{"compound": "SrGa₂B₂O₇", "space_group": "R32, #155", "system": "Ge_Ga, 25% Ge doping", "method": "optB86b-vdW", "remark": "doubtful", "M_tot per cell [μB]": 0.440, "highest spin moment of any atom [μB]": 0.124}
{"compound": "kesterite Cu₂ZnGeS₄", "space_group": "I4̄, #82", "system": "Cd_Ge, 1 of 4 replaced", "method": "r2SCAN", "remark": "doubtful: the moment doesn't fit the electron count, so bands are partly filled on this k-mesh", "M_tot per cell [μB]": 0.593, "highest spin moment of any atom [μB]": 0.043}
{"compound": "chalcopyrite AgGaS₂", "system": "Te_Ag, 25% Te doping", "method": "r²SCAN+SOC", "M_tot per cell [μB]": 0.942, "highest spin moment of any atom [μB]": 0.372, "maximum magnitude of the site-projected orbital moment [μB]": 0.025}
{"compound": "CsGeBiBr₆", "space_group": "P312, #149", "system": "Se_Br, 1 of 18 replaced", "method": "PBEsol", "M_tot per cell [μB]": 1, "highest spin moment of any atom [μB]": 0.229}
{"compound": "Cs5AuO2Se", "space_group": "P4/mmm", "system": "Zn substituting for Au, 1 in 4", "method": "HSE06", "remark": "doubtful", "M_tot per cell [μB]": 1}
{"compound": "AlB₂N₃", "space_group": "Pm, #6", "system": "V_N× (site 2 of 6), supercell size: 48 atoms", "method": "r2SCAN", "M_tot per cell [μB]": 1, "highest spin moment of any atom [μB]": 0.121}
{"compound": "ScIn₂AlO₆", "space_group": "C2/m, #12", "system": "Mn_Sc, 1 of 4 replaced", "method": "r²SCAN+rVV10", "M_tot per cell [μB]": 4, "highest spin moment of any atom [μB]": 3.459}
{"compound": "BeZn₃Te₄", "space_group": "P3m1, #156", "system": "Al_Be, 1 of 4 replaced", "method": "HSEsol", "remark": "doubtful", "M_tot per cell [μB]": 0.000, "highest spin moment of any atom [μB]": 0.000}